Computed values

We ran r²SCAN+rVV10//rev-vdW-DF2 on the reaction Mo(C6H6)2* → Mo(cyclo[CCHCHCHCHCH])(C6H6)* + H* on Mo(321) precovered with 10.8 O per nm² (surface cell area 1.67 nm²) (remark: the same calculation in rev-vdW-DF2 missed its lab check on clean surfaces' barriers; includes a transfer of charge that depends on the cell, and is probably overstated; an adsorbed state may be short-lived; it may split as it lands) and found that its transition-state energy relative to the adsorbed reactant is 0.72 eV.
When the reaction Ru(cod)(CO)3* → Ru(cyclo[CCH2CH2CHCHCH2CH2CH])(CO)3* + H* on Ru(0001) precovered with 10.1 H per nm² (1.59 nm² cell, cod: 1,5-cyclooctadiene) is calculated with optB88-vdW//rev-vdW-DF2 (remark: the same calculation in rev-vdW-DF2 missed its lab check on clean surfaces' barriers; a bond is so stretched that an adsorbate may be little more than its pieces; a ligand is bound by another atom than usual; the barrier may be far too high, as the path may not begin at the reactant's lowest pose; the search may have missed a lower arrangement of the layer; only an estimate, as no saddle converged), the transition-state energy relative to the adsorbed reactant is 0.55 eV.
We ran r²SCAN+rVV10//rev-vdW-DF2 on bond scission in HCOOH* to give HCO* and OH* on Rh(111) with a pre-existing CH₂CHCH₂ adlayer of density 3.0 nm⁻² (surface cell area 1.01 nm²) (remark: the same calculation in rev-vdW-DF2 missed its lab check on clean surfaces' barriers; the slab's lower magnetic state isn't used) and found that its transition-state energy relative to the adsorbed reactant is 0.24 eV.
When the reaction Ir(EtCp)(cod)* → Ir(EtCp)* + cod* on Ir(111) precovered with 5.6 NH per nm² (1.61 nm² cell, cod: 1,5-cyclooctadiene) is calculated with RPBE//rev-vdW-DF2 (remark: the layer has a lower arrangement that the search missed; the search may have missed a lower arrangement of the layer; the path may rise further; only an estimate, as no saddle converged; DFT didn't follow the whole path; the reactant is unbound in this method, so this means little), the transition-state energy relative to the adsorbed reactant is 2.36 eV.
We ran RPBE//rev-vdW-DF2 on the reaction Al(C2H5)2(Cp)* → Al(C2H5)(Cp)* + C2H5* on Al-terminated NiAl(100) (remark: an adsorbate's ring lies on the surface, and has nearly left its metal) and found that its transition-state energy relative to the adsorbed reactant is 0.44 eV.
We ran optB88-vdW//rev-vdW-DF2 on the reaction HfH(cyclo[CCHCHCHCH])* → Hf(cyclo[CCHCHCHCH])* + H* on Hf/N-terminated HfN(100) (remark: the same calculation in rev-vdW-DF2 missed its lab check) and found that its transition-state energy relative to the adsorbed reactant is 1.30 eV.
When the surface reaction SiH₃CH₃* → SiH₂CH₃* + H* over NiSi(111) (Ni/Si termination) at an acac coverage of 1.9 per nm² (1.54 nm² cell, acac: acetylacetonate) is calculated with rev-vdW-DF2 (remark: this method missed its lab check on clean surfaces' barriers), the transition-state energy relative to the adsorbed reactant is 0.25 eV, the activation energy of the reverse reaction from the separately adsorbed products is 1.22 eV and the saddle-point energy with respect to the gaseous reactant is -0.16 eV.
When the reaction AlH(CH3)2* → AlH(CH3)* + CH3* on Al-terminated RuAl(100) precovered with 2.5 (EtCp) per nm² (surface cell area 1.61 nm²) is calculated with rev-vdW-DF2 (remark: this method missed its lab check on clean surfaces' barriers; the layer rearranges into a higher form than its reference, and a lower one may exist; the barrier may be too high, as the path starts above the reactants' lowest state; the search may have missed a lower arrangement of the layer; the barrier may be too low, as DFT didn't follow the whole path), the transition-state energy relative to the adsorbed reactant is 1.57 eV and the activation energy of the reverse reaction from the separately adsorbed products is 1.34 eV.